At the PBE level, ordered Ga₀.₅Al₀.₅N (P3m1, No. 156) (remark: without LO-TO splitting) shows a top zone-centre optical mode of 685 cm^-1.
According to r²SCAN, N₃Ti₂Zr (C2/m, No. 12) (+1.2% (010) biaxial strain) has a d_max from N to its first coordination shell of 2.312 Å and a strain component in the direction normal to (010) of -0.761 %.
According to MACE-MPA-0+D3(BJ) (machine-learned potential), 2H delafossite copper gallium oxide (-0.8% (0001) biaxial strain) has a wavenumber of the lowest-lying optical phonon at the Brillouin zone centre (negative if imaginary) of 50.09 cm^-1.
At the PBE level, Ag₂Ge₃Li₂Mn (Pn3̄m, No. 224) shows a unit cell dimension a of 6.457 Å.
At the r²SCAN level, TaNbC2 (Fd-3m) shows a DOS near E_F (about ±0.4 eV) of 0.321 states/eV per atom and an energy difference ΔE with respect to the R3̄m ordered configuration of -0.085 meV per atom.
According to HSE03, TeO2Se (P4/mmm) has a calculated energy band gap of 0.00 eV.
At the PBE level, Fe₄Mn (I4/mmm, No. 139) (+2% (001) biaxial strain) (remark: doubtful) shows a volume per atom of 11.6 Å³/atom.
According to optB88-vdW, ordered W₀.₅Mo₀.₅Te₂ (P6̄m2, No. 187) (ε_biax = -2.25% in the (0001) plane, all other strains zero) has an orientationally averaged effective hole mass (harmonic average) of 0.597 m_0.
According to HSE03, C₆Si₅Sn (P3m1, No. 156) has a calculated direct band gap of 3.120 eV.
At the CHGNet 0.3.0 (machine-learned potential) level, C₂CaO₆Sr (Pmc2₁, No. 26) (+1.5% (001) biaxial strain) shows an elastic strain energy of 1.429 meV per atom and a mean biaxial stress (tension positive) of 1.156 GPa.
According to PBE, Mg4ZrTiO8 (C2/m) has an enthalpy of formation of -2.82 eV atom⁻¹.
At the PBEsol level, Ga₆Se₇ (P2₁/m, No. 11) (+0.5% (001) biaxial strain) shows a calculated energy band gap of 0.00 eV.
According to rigid-ion Morse (force field), rutile tin dioxide (-3% (001) biaxial strain) has a wavenumber of the lowest-lying optical phonon at the Brillouin zone centre (negative if imaginary) of 134.7 cm^-1.
At the MACE-MPA-0+D3(BJ) (machine-learned potential) level, BaBr₆Cs₂Pb (P4/mmm, No. 123) (remark: without LO-TO splitting) shows a top zone-centre optical mode of 176 cm^-1.
According to LDA, AlO₃Sb (P4mm, No. 99) (under an applied pressure of 1 GPa) has a volume per atom of 11.0 Å³/atom.
According to PBE, alpha-MnSe (Fm-3m) (remark: not the ground state) has a calculated density of 5.673 g cm⁻³, a mean nearest-neighbor separation of 2.696 Å, a unit cell dimension a of 5.392 Å and an average distance from the Se site to its 6 nearest neighbors of 2.696 Å. In the lab, it shows a density of 5.59 g/cm³ (cubic, 288 K) and a = 5.46 Å (NaCl type).